First-principles data

crystal & system & functional & remark & log10 of the forward rate constant in s⁻¹ (200 °C) & log10 of the forward rate constant in s⁻¹ (300 °C) & log10 of the forward rate constant in s⁻¹ (400 °C) & log10 of the backward rate constant in s⁻¹ (300 °C, per site at unit coverages) \\
\hline
the reaction Ru(dmbd)(CO)* → Ru(CO)* + dmbd* on Ru(0001) & dmbd: 2,3-dimethylbutadiene & harmonic transition-state theory on r2SCAN+rVV10//rev-vdW-DF2 & the same calculation in rev-vdW-DF2 missed its lab check on barriers; no saddle, as the path falls straight to the products & 5.4 & 6.6 & 7.5 & 7.0 \\
MoO$_2$Br* dissociation to MoO$_2$* + Br* at the (110) surface of molybdenum & - & harmonic transition-state theory on optB88-vdW//rev-vdW-DF2 & the same calculation in rev-vdW-DF2 missed its lab check on barriers; an earlier saddle may be higher & 9.4 & 9.9 & 10.3 & 5.9 \\
CH$_2$N* dissociation to CH$_2$* + N* at the (111) surface of rhodium & - & harmonic transition-state theory on RPBE//rev-vdW-DF2 & - & -2.4 & 0.4 & 2.3 & 0.0 \\
the reaction IrCp(CO)* → Ir(Cp)* + CO* on Ir(111) & - & harmonic transition-state theory on RPBE//rev-vdW-DF2 & - & 12.2 & 12.3 & 12.3 & 6.7 \\